Computed values

Q: What does r2SCAN give for Ga3SbN2As2 in Pm?
A: The formation enthalpy is -0.1 eV atom⁻¹.